Simulation summary

## Ga4AlN2As3 (space group R3m), at 10 GPa
revTPSS results
mean density of states in a window of roughly ±0.2 eV centred on E_F: 0.092 states/eV per atom

## LuLiSn2 (space group P4/nmm)
PET-OMAD-S (machine-learned potential) results
bulk modulus: 52 GPa